(HfO2)0.94(MgO)0.06 glass
functional: r²SCAN+rVV10
remark: a learned potential made the glass
density: 9.277 g/cm³
Young's modulus: 153.988 GPa
mean coordination of the cations: 6.333
mean bond length: 2.100 Å
formation energy: -3.699 eV/atom

amorphous Fe71Ni18Ta11
functional: r2SCAN meta-GGA
remark: a learned potential made the glass
density: 9.364 g/cm³
mean coordination: 12.697
mean bond length: 2.616 Å
formation energy: 0.082 eV/atom

amorphous Si79P21 oxide
functional: r²SCAN+rVV10
remark: a learned potential made the glass
density: 2.370 g/cm³
Young's modulus: 67.813 GPa
mean coordination of the cations: 4.016
mean bond length: 1.606 Å
formation energy: -2.806 eV/atom

(ZnO)0.71(In2O3)0.29 glass
functional: r²SCAN+rVV10
remark: a learned potential made the glass
density: 6.195 g/cm³
Young's modulus: 97.364 GPa
mean coordination of the cations: 4.768
mean bond length: 2.073 Å
formation energy: -1.639 eV/atom